Calculated properties

Crystal	Space group	Theory	Energy separation ΔE to the next valence band [eV]
Cs3Ca2At2Br5	I4/mmm	r2SCAN+rVV10	0.00
rubidium dysprosium erbium selenide (Rb2DyErSe4)	P2/m	r2SCAN+rVV10	0.00
Pb5S2I6	C2/m	r2SCAN+rVV10	0.06
strontium chromium nitride (Sr3CrN4)	Pbca	r²SCAN	0.00
C9H10N4O	P-1	r2SCAN+rVV10	0.06
Cs2RhAgH6	P-3m1	r²SCAN	0.01
C7H7CuINO2	P2_1/c	r2SCAN+rVV10	0.00
rubidium indium thorium chloride (RbInThCl6)	P-31c	r2SCAN+rVV10	0.25
scheelite-type sodium bismuth tungstate	I-4	r²SCAN	0.79
bismuth titanate	Cc	r²SCAN	0.00
C30H46	P-1	r2SCAN+rVV10	0.38
Na2SiO2(OH)2·4H2O	P-1	r2SCAN+rVV10	0.00